Simulation summary

## ordered Si₀.₂₅Ge₀.₇₅O₂ (Immm), external pressure of 1.5 GPa
PBEsol results
electron effective mass m*: 0.29 m_0

## Ba₂O₆RuTi (P4/mmm)
SevenNet-0 (machine-learned potential) results
incompressibility: 149 GPa